{"compound": "oxygen interstitial defect in a-In-Zn-O, In/Zn = 5/1", "system": "at a site where it rests at charge 0 as a peroxide ion, with O bonded to In at 2.11 Å, In at 2.27 Å, and O bonded to Zn at 2.15 Å, In at 2.23 Å, In at 2.23 Å, Fermi level at the conduction band minimum, against ½O2", "method": "DFT (r2SCAN)", "remark": "a learned potential made the glass; not checked against measurements, and a related check on crystals missed; a single hole may be bound too weakly; one site in one model", "ΔEf (charge -1) [eV]": 0.26}